[r2SCAN+rVV10] rosiaite-type nickel antimonate: GH = 76.47 GPa, Young's modulus (Voigt–Reuss–Hill average) = 197.6 GPa, elastic stiffness c11 = 335.7 GPa, elastic stiffness c12 = 159.9 GPa, elastic stiffness c13 = 86.36 GPa, elastic stiffness c33 = 185.2 GPa
[SevenNet-l3i5 (machine-learned potential)] RuNi2Si6 (I4/mmm, no. 139): GH = 26.28 GPa, Young's modulus (Voigt–Reuss–Hill average) = 75.02 GPa, elastic stiffness c11 = 202.3 GPa, elastic stiffness c12 = 137.5 GPa, elastic stiffness c13 = 170.4 GPa, elastic stiffness c33 = 205.5 GPa
[PBEsol] zuktamrurite (iron diphosphide): GH = 166.9 GPa, Young's modulus (Voigt–Reuss–Hill average) = 392.2 GPa, VRH Poisson's ratio = 0.175, polycrystalline longitudinal sound velocity = 8.935 km/s, vt (polycrystal) = 5.607 km/s
[PET-OMat-S (machine-learned potential)] ReMoO6 (P4/mmm, no. 123): GH = 137.5 GPa, Young's modulus (Voigt–Reuss–Hill average) = 339.4 GPa, elastic stiffness c11 = 365.3 GPa, elastic stiffness c12 = 220.7 GPa, elastic stiffness c13 = 44.96 GPa, elastic stiffness c33 = 562.0 GPa
[SevenNet-l3i5 (machine-learned potential)] Cd2HgZnTe4 (P3m1), P3m1 order with 30% unlike pairs: GH = 12.58 GPa, Young's modulus (Voigt–Reuss–Hill average) = 33.78 GPa, elastic stiffness c11 = 51.88 GPa, elastic stiffness c12 = 30.09 GPa, elastic stiffness c13 = 22.97 GPa, elastic stiffness c33 = 66.18 GPa
[MACE-MPA-0 (machine-learned potential)] ZrCo2Sn (Fm-3m, no. 225), in the TiCo2Sn lattice: GH = 89.11 GPa, Young's modulus (Voigt–Reuss–Hill average) = 239.9 GPa, elastic stiffness c11 = 318.0 GPa, elastic stiffness c12 = 230.2 GPa, elastic stiffness c44 = 142.6 GPa, VRH Poisson's ratio = 0.346
[PET-OMat-S (machine-learned potential)] Li2GaAlO4 (C2/m, no. 12): GH = 79.66 GPa, Young's modulus (Voigt–Reuss–Hill average) = 200.0 GPa, VRH Poisson's ratio = 0.255, polycrystalline longitudinal sound velocity = 7.636 km/s, vt (polycrystal) = 4.378 km/s, Debye characteristic temperature from elastic data = 703.5 K
[PET-MAD-S 1.6 (machine-learned potential)] Pb2SnS4 (Ama2, no. 40): GH = 10.39 GPa, Young's modulus (Voigt–Reuss–Hill average) = 27.94 GPa, VRH Poisson's ratio = 0.345, polycrystalline longitudinal sound velocity = 2.745 km/s, vt (polycrystal) = 1.336 km/s, Debye characteristic temperature from elastic data = 149.1 K